Calculated properties

## Ca4Mn2O7 in Cmce, at 300 K
r2SCAN+U results
third- to second-order force ratio F_3/F_2 in percent at classical thermal displacements: 15
percent 4-phonon contribution to τ⁻¹ of heat-carrying phonons: 15
percentage of κ_lat carried by phonon coherences: 24

## MgGa4O7 in C2/c, at 300 K
DFT-r2SCAN results
third- to second-order force ratio F_3/F_2 in percent at classical thermal displacements: 16
percent 4-phonon contribution to τ⁻¹ of heat-carrying phonons: 17
percentage of κ_lat carried by phonon coherences: 7

## ZnCd3O4 in P-43m
r2SCAN + spin-orbit coupling results
remark: The undoped crystal's own electrons and holes change the coefficient by 10 μV/K or more up to 10¹⁹ per cm³ at 300 K, up to 10²⁰ at 600 K and up to 10²⁰ at 900 K, and the second set's often at heavier doping and lower temperature too. Those values, of which some even have their sign reversed, hang on the gap, and on giving electrons and holes the same relaxation time. r2SCAN usually makes a gap too narrow. HSE06 gives these bands a gap of 1.21 eV
σ/τ (undoped, 300 K): 0.078 ×10¹⁸ per Ω m s
σ/τ (undoped, 600 K): 0.89 ×10¹⁸ per Ω m s
σ/τ (undoped, 900 K): 2.4 ×10¹⁸ per Ω m s

## Sr3MgGeN4 in Pnna, at 300 K
DFT-r2SCAN results
phonon frequency at 50% of cumulative κ_lat (grain size 100 nm): 63 cm^-1
phonon frequency at 90% of cumulative κ_lat (grain size 100 nm): 252 cm^-1